Relaxed structures from a DFT study of Ti on C's site at the Lomer edge dislocation in C (Fd-3m)

They can include metastable forms and reference structures, such as a clean host or a free molecule. Learned potentials proposed many of the starting structures, and made any amorphous part.

The defect in the dipole's cell (C559Ti, charge -1, net moment 1 μB), relaxed in r2SCAN:
560
Lattice="12.608 -12.6352 -1.2587 12.6073 12.6352 1.2585 0 0 10.0687" pbc="T T T"
C 12.631 -11.261 -0.002
C 13.992 -10.376 -0.001
C 11.494 -10.316 0.001
C 12.91 -7.663 -0.001
C 15.441 -7.693 0.001
C 7.975 -7.572 -0.005
C 10.437 -7.63 -0.003
C 11.684 -6.758 -0.002
C 14.184 -6.772 0
C 16.738 -6.795 0.004
C 9.221 -6.743 -0.004
C 5.483 -4.235 -0.003
C 7.96 -4.234 -0.003
C 10.389 -4.135 -0.002
C 12.846 -4.073 -0.001
C 17.954 -4.068 0.013
C 15.377 -4.042 -0.001
C 20.606 -4.005 0.041
C 6.722 -3.436 -0.002
C 4.315 -3.307 -0.002
C 9.128 -3.307 -0.002
C 11.542 -3.191 -0.001
C 14.031 -3.15 -0.001
C 16.586 -3.101 -0.002
C 22.043 -3.054 0.003
C 5.925 -0.85 -0.002
C 7.52 -0.85 -0.001
C 1.013 -0.464 -0.003
C 3.51 -0.544 -0.002
C 9.938 -0.544 -0.001
C 12.442 -0.469 -0.001
C 14.956 -0.419 0.001
C 23.728 -0.396 -0.006
C 17.473 -0.28 -0.008
C 21.269 -0.211 -0.017
C 19.204 -3.259 0.158
C 22.162 -2.145 1.249
C 17.669 -1.248 1.248
C 21.156 -1.06 1.217
C 20.43 1.674 1.248
C 19.334 2.614 1.248
C 12.489 -12.151 1.257
C 14.072 -9.482 1.258
C 11.575 -9.431 1.257
C 12.873 -8.557 1.258
C 15.411 -8.604 1.261
C 10.405 -8.499 1.255
C 6.721 -5.905 1.255
C 9.219 -5.897 1.256
C 11.679 -5.876 1.257
C 14.178 -5.866 1.26
C 16.727 -5.882 1.276
C 19.315 -5.867 1.272
C 5.47 -5.071 1.255
C 7.972 -5.07 1.256
C 10.428 -5.005 1.257
C 12.895 -4.969 1.258
C 15.423 -4.955 1.264
C 17.981 -4.959 1.283
C 6.722 -2.627 1.257
C 4.383 -2.441 1.257
C 9.062 -2.44 1.257
C 11.451 -2.298 1.258
C 13.942 -2.254 1.259
C 16.494 -2.199 1.259
C 19.048 -2.223 1.255
C 5.639 -1.677 1.257
C 7.806 -1.677 1.257
C 3.327 -1.434 1.257
C 10.12 -1.434 1.258
C 12.583 -1.36 1.258
C 15.094 -1.315 1.259
C 23.588 -1.295 1.255
C 5.174 1.189 1.258
C 8.272 1.19 1.259
C 2.547 1.314 1.258
C 10.902 1.313 1.258
C 13.432 1.365 1.258
C 15.898 1.442 1.261
C 22.786 1.47 1.257
C 18.25 1.655 1.25
C 6.721 2.074 1.26
C 3.98 2.184 1.259
C 9.464 2.187 1.259
C 12.064 2.258 1.258
C 14.571 2.304 1.26
C 16.983 2.428 1.253
C 21.693 2.446 1.252
C 5.421 4.899 1.262
C 8.013 4.905 1.263
C 10.602 4.951 1.26
C 13.14 4.971 1.257
C 15.616 5 1.255
C 18.077 5.06 1.254
C 6.714 5.84 1.265
C 9.297 5.856 1.264
C 11.861 5.868 1.258
C 14.366 5.875 1.256
C 16.83 5.889 1.255
C 19.329 5.895 1.254
C 15.66 8.5 1.256
C 10.647 8.612 1.259
C 13.198 8.566 1.257
C 14.508 9.445 1.256
C 12.015 9.496 1.257
C 12.625 -11.264 2.515
C 13.989 -10.377 2.516
C 11.488 -10.322 2.516
C 12.91 -7.663 2.517
C 15.44 -7.695 2.524
C 7.974 -7.573 2.512
C 10.436 -7.63 2.514
C 11.684 -6.758 2.515
C 14.183 -6.772 2.519
C 16.735 -6.798 2.529
C 9.221 -6.743 2.513
C 5.483 -4.235 2.515
C 7.96 -4.234 2.515
C 10.391 -4.134 2.516
C 12.851 -4.072 2.518
C 15.386 -4.042 2.524
C 17.977 -4.003 2.543
C 20.633 -3.958 2.514
C 6.721 -3.436 2.515
C 4.314 -3.307 2.515
C 9.129 -3.307 2.515
C 11.546 -3.191 2.517
C 14.041 -3.151 2.519
C 16.607 -3.102 2.526
C 22.026 -3.066 2.508
C 19.268 -3.003 2.532
C 5.925 -0.85 2.516
C 7.52 -0.85 2.516
C 1.003 -0.466 2.516
C 3.506 -0.545 2.516
C 9.941 -0.545 2.517
C 12.449 -0.471 2.517
C 14.977 -0.426 2.516
C 23.699 -0.407 2.516
C 17.587 -0.336 2.507
C 21.126 -0.285 2.492
C 5.005 0.311 2.517
C 8.441 0.312 2.517
C 2.405 0.428 2.516
C 11.043 0.427 2.517
C 13.573 0.476 2.517
C 16.085 0.543 2.513
C 22.605 0.579 2.522
C 18.537 0.818 2.5
C 20.155 0.839 2.5
C 6.721 2.998 2.52
C 4.044 3.088 2.519
C 9.398 3.091 2.519
C 11.981 3.153 2.517
C 14.485 3.194 2.516
C 16.918 3.296 2.511
C 21.749 3.307 2.512
C 19.331 3.423 2.509
C 5.406 3.968 2.521
C 8.032 3.972 2.521
C 10.636 4.037 2.519
C 13.18 4.075 2.516
C 15.652 4.128 2.513
C 18.09 4.223 2.511
C 20.572 4.226 2.511
C 16.83 6.737 2.514
C 9.3 6.778 2.529
C 11.863 6.777 2.517
C 14.368 6.758 2.515
C 15.62 7.63 2.514
C 8.024 7.712 2.538
C 10.61 7.696 2.518
C 13.15 7.669 2.516
C 14.604 10.34 2.515
C 12.118 10.393 2.515
C 13.476 11.281 2.515
C 12.483 -12.153 3.771
C 14.071 -9.483 3.776
C 11.574 -9.431 3.771
C 12.873 -8.557 3.773
C 15.41 -8.605 3.779
C 10.404 -8.499 3.771
C 6.721 -5.905 3.772
C 9.219 -5.897 3.772
C 11.681 -5.876 3.774
C 14.181 -5.865 3.779
C 16.738 -5.864 3.788
C 19.321 -5.845 3.783
C 5.47 -5.071 3.773
C 7.973 -5.07 3.773
C 10.43 -5.004 3.773
C 12.898 -4.968 3.776
C 15.429 -4.951 3.782
C 18.011 -4.916 3.792
C 6.722 -2.627 3.774
C 4.38 -2.44 3.774
C 9.064 -2.44 3.774
C 11.457 -2.298 3.775
C 13.962 -2.254 3.776
C 16.559 -2.191 3.779
C 22.092 -2.175 3.769
C 19.304 -2.076 3.778
C 5.638 -1.677 3.774
C 7.806 -1.677 3.774
C 3.322 -1.434 3.774
C 10.123 -1.433 3.775
C 12.592 -1.359 3.775
C 15.122 -1.309 3.776
C 23.543 -1.297 3.771
C 17.757 -1.198 3.775
C 20.918 -1.174 3.753
C 5.173 1.189 3.776
C 8.272 1.19 3.776
C 2.544 1.313 3.775
C 10.903 1.312 3.776
C 13.436 1.364 3.774
C 15.912 1.431 3.77
C 22.768 1.454 3.772
C 18.248 1.656 3.764
C 20.426 1.668 3.764
C 6.721 2.074 3.778
C 3.979 2.184 3.777
C 9.464 2.187 3.777
C 12.065 2.257 3.775
C 14.575 2.3 3.772
C 16.985 2.427 3.768
C 21.686 2.44 3.769
C 19.333 2.612 3.765
C 5.421 4.899 3.783
C 8.014 4.905 3.782
C 10.604 4.949 3.779
C 13.14 4.972 3.774
C 15.617 4.999 3.772
C 18.077 5.06 3.77
C 6.715 5.842 3.785
C 9.301 5.854 3.782
C 11.861 5.868 3.775
C 14.366 5.875 3.773
C 16.83 5.889 3.771
C 19.329 5.895 3.771
C 15.658 8.5 3.773
C 10.646 8.612 3.773
C 13.194 8.566 3.774
C 14.504 9.445 3.774
C 12.005 9.494 3.773
C 12.626 -11.264 5.029
C 13.989 -10.378 5.032
C 11.489 -10.32 5.023
C 12.911 -7.662 5.032
C 15.443 -7.691 5.037
C 7.974 -7.572 5.028
C 10.437 -7.63 5.029
C 11.684 -6.758 5.031
C 14.185 -6.771 5.035
C 16.742 -6.786 5.041
C 9.221 -6.743 5.03
C 5.482 -4.235 5.031
C 7.96 -4.234 5.031
C 10.393 -4.134 5.032
C 12.856 -4.071 5.034
C 15.398 -4.035 5.038
C 18.003 -3.971 5.048
C 20.64 -3.959 5.043
C 6.721 -3.436 5.032
C 4.313 -3.307 5.032
C 9.13 -3.306 5.032
C 11.549 -3.191 5.033
C 14.05 -3.149 5.035
C 16.631 -3.089 5.04
C 22.02 -3.077 5.033
C 19.322 -2.983 5.047
C 5.924 -0.85 5.033
C 7.52 -0.849 5.033
C 0.997 -0.468 5.031
C 3.504 -0.545 5.033
C 9.942 -0.545 5.033
C 12.451 -0.471 5.033
C 14.982 -0.422 5.032
C 23.684 -0.414 5.028
C 17.59 -0.316 5.032
C 21.079 -0.306 5.021
C 5.004 0.311 5.034
C 8.441 0.312 5.034
C 2.402 0.427 5.033
C 11.044 0.427 5.033
C 13.574 0.477 5.032
C 16.086 0.55 5.028
C 22.587 0.565 5.024
C 18.531 0.834 5.028
C 20.142 0.842 5.026
C 6.721 2.999 5.037
C 4.043 3.088 5.037
C 9.398 3.092 5.036
C 11.981 3.153 5.034
C 14.485 3.195 5.029
C 16.918 3.297 5.027
C 21.747 3.306 5.027
C 19.331 3.424 5.026
C 5.407 3.969 5.039
C 8.032 3.973 5.038
C 10.637 4.037 5.036
C 13.181 4.075 5.031
C 15.652 4.129 5.029
C 18.09 4.223 5.027
C 20.571 4.227 5.027
C 16.83 6.737 5.031
C 9.297 6.791 5.037
C 11.862 6.777 5.033
C 14.368 6.758 5.032
C 15.62 7.629 5.031
C 8.012 7.746 5.039
C 10.609 7.698 5.033
C 13.148 7.669 5.032
C 14.594 10.339 5.032
C 12.089 10.388 5.032
C 13.462 11.28 5.032
C 12.491 -12.152 6.286
C 14.072 -9.482 6.29
C 11.576 -9.43 6.285
C 12.873 -8.557 6.288
C 15.411 -8.603 6.293
C 10.405 -8.497 6.286
C 6.721 -5.905 6.289
C 9.22 -5.897 6.289
C 11.682 -5.876 6.29
C 14.183 -5.863 6.293
C 16.743 -5.856 6.297
C 19.326 -5.841 6.301
C 5.47 -5.071 6.289
C 7.973 -5.07 6.289
C 10.43 -5.004 6.29
C 12.899 -4.968 6.292
C 15.433 -4.947 6.296
C 18.02 -4.903 6.306
C 6.722 -2.627 6.291
C 4.381 -2.441 6.29
C 9.064 -2.44 6.291
C 11.456 -2.297 6.291
C 13.96 -2.252 6.292
C 16.557 -2.183 6.296
C 22.102 -2.173 6.29
C 19.319 -2.084 6.335
C 5.638 -1.677 6.291
C 7.806 -1.677 6.291
C 3.323 -1.434 6.29
C 10.122 -1.433 6.291
C 12.59 -1.358 6.291
C 15.116 -1.305 6.291
C 23.549 -1.297 6.287
C 17.732 -1.179 6.299
C 20.941 -1.164 6.293
C 5.173 1.189 6.293
C 8.272 1.19 6.293
C 2.544 1.313 6.291
C 10.902 1.313 6.292
C 13.433 1.366 6.29
C 15.897 1.448 6.281
C 22.774 1.46 6.276
C 18.245 1.666 6.287
C 20.424 1.673 6.285
C 6.722 2.074 6.294
C 3.979 2.184 6.293
C 9.464 2.187 6.293
C 12.064 2.258 6.292
C 14.571 2.306 6.284
C 16.98 2.434 6.286
C 21.687 2.443 6.284
C 19.332 2.618 6.286
C 5.424 4.906 6.298
C 8.014 4.91 6.297
C 10.603 4.952 6.293
C 13.141 4.971 6.291
C 15.616 4.999 6.289
C 18.077 5.06 6.287
C 6.718 5.853 6.3
C 9.298 5.861 6.296
C 11.861 5.868 6.292
C 14.366 5.875 6.29
C 16.83 5.889 6.288
C 19.329 5.895 6.288
C 15.657 8.5 6.29
C 10.645 8.609 6.292
C 13.192 8.566 6.29
C 14.501 9.445 6.29
C 11.999 9.492 6.29
C 12.631 -11.261 7.546
C 13.992 -10.377 7.548
C 11.495 -10.315 7.54
C 12.91 -7.663 7.548
C 7.975 -7.572 7.546
C 10.437 -7.63 7.547
C 11.684 -6.757 7.548
C 9.222 -6.743 7.547
C 5.483 -4.235 7.548
C 7.96 -4.234 7.548
C 10.391 -4.134 7.549
C 12.852 -4.071 7.549
C 6.722 -3.436 7.549
C 4.314 -3.307 7.549
C 9.129 -3.307 7.549
C 11.545 -3.191 7.549
C 5.925 -0.85 7.55
C 7.52 -0.85 7.55
C 1.005 -0.466 7.547
C 3.507 -0.545 7.549
C 12.444 -0.469 7.549
C 14.964 -0.415 7.545
C 23.707 -0.404 7.54
C 17.501 -0.268 7.535
C 21.182 -0.249 7.528
C 2.405 0.428 7.549
C 13.569 0.478 7.548
C 16.064 0.571 7.527
C 22.614 0.589 7.519
C 18.513 0.838 7.547
C 20.164 0.847 7.546
C 14.485 3.195 7.547
C 16.916 3.299 7.546
C 21.75 3.31 7.543
C 19.331 3.427 7.545
C 13.18 4.075 7.549
C 15.651 4.13 7.548
C 18.089 4.225 7.546
C 20.572 4.229 7.545
C 16.83 6.737 7.548
C 14.368 6.758 7.548
C 15.62 7.629 7.548
C 13.149 7.669 7.549
C 14.595 10.338 7.548
C 12.093 10.388 7.547
C 13.464 11.28 7.548
C 15.442 -7.692 7.55
C 14.185 -6.771 7.55
C 16.74 -6.79 7.552
C 15.395 -4.034 7.552
C 18.014 -3.966 7.569
C 20.631 -3.955 7.568
C 14.041 -3.147 7.55
C 16.619 -3.082 7.557
C 22.039 -3.069 7.556
C 19.328 -3.02 7.577
C 9.939 -0.544 7.55
C 5.005 0.311 7.55
C 8.44 0.312 7.551
C 11.042 0.428 7.55
C 6.721 3 7.553
C 4.044 3.089 7.552
C 9.398 3.093 7.552
C 11.98 3.154 7.551
C 5.408 3.971 7.554
C 8.032 3.975 7.554
C 10.635 4.039 7.552
C 9.298 6.789 7.554
C 11.863 6.776 7.55
C 8.021 7.739 7.562
C 10.611 7.696 7.552
C 12.499 -12.15 8.806
C 14.073 -9.482 8.808
C 11.576 -9.43 8.806
C 12.873 -8.557 8.807
C 15.411 -8.603 8.81
C 10.406 -8.497 8.805
C 6.721 -5.905 8.806
C 9.22 -5.897 8.806
C 11.68 -5.876 8.807
C 14.18 -5.865 8.808
C 16.735 -5.87 8.807
C 19.317 -5.856 8.815
C 5.47 -5.071 8.807
C 7.973 -5.07 8.807
C 10.429 -5.004 8.807
C 12.896 -4.968 8.808
C 15.426 -4.952 8.809
C 18 -4.938 8.811
C 6.722 -2.628 8.808
C 4.384 -2.441 8.808
C 9.061 -2.44 8.808
C 11.448 -2.297 8.808
C 13.931 -2.25 8.808
C 16.481 -2.167 8.806
C 22.193 -2.144 8.802
C 5.64 -1.678 8.808
C 7.805 -1.677 8.808
C 3.328 -1.434 8.808
C 10.118 -1.434 8.808
C 12.578 -1.359 8.808
C 15.078 -1.312 8.808
C 23.597 -1.299 8.804
C 17.513 -1.083 8.78
C 21.197 -1.046 8.778
C 5.174 1.189 8.809
C 8.271 1.19 8.81
C 2.547 1.314 8.808
C 10.901 1.313 8.809
C 13.431 1.366 8.808
C 15.899 1.445 8.804
C 22.788 1.473 8.794
C 18.247 1.665 8.803
C 20.431 1.681 8.799
C 6.722 2.075 8.811
C 3.98 2.184 8.81
C 9.464 2.187 8.81
C 12.063 2.258 8.809
C 14.571 2.304 8.807
C 16.98 2.433 8.806
C 21.694 2.449 8.8
C 19.334 2.619 8.804
C 5.423 4.903 8.812
C 8.013 4.908 8.813
C 10.602 4.952 8.812
C 13.14 4.971 8.809
C 15.616 5 8.807
C 18.077 5.061 8.805
C 6.717 5.847 8.815
C 9.296 5.86 8.814
C 11.861 5.869 8.81
C 14.366 5.875 8.808
C 16.829 5.889 8.806
C 19.329 5.896 8.806
C 15.659 8.5 8.807
C 10.65 8.611 8.809
C 13.197 8.566 8.807
C 14.506 9.445 8.807
C 12.01 9.493 8.807
Ti 19.38 -1.615 9.314
C 5.006 0.311 10.068
C 8.44 0.312 10.068
C 2.408 0.428 10.067
C 11.041 0.427 10.068
C 13.567 0.477 10.068
C 16.057 0.565 10.081
C 22.645 0.612 10.059
C 18.509 0.826 10.059
C 20.194 0.852 10.052
C 6.721 2.999 10.07
C 4.044 3.088 10.069
C 9.398 3.092 10.07
C 11.98 3.153 10.068
C 14.485 3.195 10.067
C 16.917 3.298 10.065
C 21.751 3.31 10.062
C 19.332 3.427 10.062
C 5.407 3.969 10.071
C 8.032 3.973 10.071
C 10.635 4.038 10.07
C 13.18 4.075 10.068
C 15.651 4.129 10.066
C 18.089 4.225 10.064
C 20.572 4.229 10.063
C 16.83 6.737 10.065
C 9.293 6.79 10.076
C 11.862 6.777 10.069
C 14.368 6.758 10.066
C 15.62 7.63 10.066
C 8.006 7.732 10.082
C 10.609 7.698 10.07
C 13.15 7.669 10.067
C 14.606 10.34 10.066
C 12.126 10.393 10.065
C 13.479 11.28 10.065
